Calculated properties

formula  space group  case  method  result
CoAsS₃  #12  -  r2SCAN+rVV10  V/N 18.3 Å3/atom
Ca₂Ag₇AuP₄  #6  +2.4% biaxial strain in the (001) plane  r2SCAN meta-GGA  density of states N(E) averaged over approximately EF ± 0.4 eV 0.151 states/eV per atom; energy relative to the unstrained structure 8.341 meV per atom; mean biaxial stress (tension positive) 2.909 GPa